First-principles data

Formula	Symmetry	System	Theory	Remark	Conduction-band effective mass [m_0]
ZrSnSSe3	Cm	sheet, 1 layer	PBE+D3(BJ)	-	0.58
Ga$_3$AlP$_3$Sb	Pmm2	-	GGA-PBEsol	doubtful	0.20